Simulation summary

(Bi, Li) co-doped CaTiO3 perovskite (1 Bi and 1 Li on Ca sites per 8 f.u.), lowest-energy configuration found, zero stress, space group Pm, pseudocubic axes with a ≤ b ≤ c by r2SCAN+rVV10 (remark: not checked against measurements; the perovskite cell's tilts and polarity may come from its cation order; the cell is polar, so this may be a frozen ferroelectric's response; includes local shifts around the defects) -> ionic polarization P_ion (nominal charges) 23.1 μC/cm2
rutile TiO2 supercell (16 formula units) with 1 Mg and 2 Sb substituting for Ti atoms, lowest-energy config. found, stress = 0, SG Cm, ideal rutile axes, a ≤ b by r2SCAN+rVV10 (remark: not checked against measurements; the rutile cell can't hold a distortion that may lower it; functionals disagree on whether it's polar; the cell is polar, so this may be a frozen ferroelectric's response; its symmetry isn't settled; undoped rutile TiO2 comes out much too soft; includes local shifts around the defects) -> ionic polarization P_ion (nominal charges) 2.7 μC/cm2